| crystal | system | theory | remark | energy change of reaction, separated reactants to products after desorption [eV] |
|---|---|---|---|---|
| F-terminated m-ZrO₂(-111) (18.0 F nm⁻²) | ligand transfer F* + HCl → Cl* + HF, which hands Cl to a top Zr atom (originally bonded to 5 F and 3 O), A = 1.33 nm² per surface cell | ωB97M-V//r²SCAN+rVV10 | not checked against measurements; the ligand ends on another atom; the starting site has a lower form; the surface is metastable, as it has a lower form | 0.34 |